First-principles data

* the gas-phase reaction Pt(CO)3(PMe3) → Pt(CO)2(PMe3) + CO: PBE0-D3(BJ) Pt-C bond length to the leaving ligand in the reactant 1.926 Å, overall Wiberg-Mayer bond order between the leaving ligand and the rest of the complex 0.75, relaxed force constant of the bond that breaks 252 N/m, Σq_Bader over the atoms of the leaving ligand, reactant state -0.16 e, electronic bond dissociation energy without fragment relaxation 183 kJ/mol
* gas-phase reaction Pt(CO)3(py) → Pt(CO)2(py) + CO, py: pyridine: PBE0-D3(BJ) Pt-C bond length to the leaving ligand in the reactant 1.915 Å, overall Wiberg-Mayer bond order between the leaving ligand and the rest of the complex 0.81, relaxed force constant of the bond that breaks 247 N/m, Σq_Bader over the atoms of the leaving ligand, reactant state -0.14 e, electronic bond dissociation energy without fragment relaxation 187 kJ/mol
* gas-phase reaction Pt(MeCp)Me3 → Pt(MeCp)Me2 + Me: PBE0-D3(BJ) Pt-C bond length to the leaving ligand in the reactant 2.053 Å, overall Wiberg-Mayer bond order between the leaving ligand and the rest of the complex 0.71, relaxed force constant of the bond that breaks 252 N/m, Σq_Bader over the atoms of the leaving ligand, reactant state -0.12 e, electronic bond dissociation energy without fragment relaxation 292 kJ/mol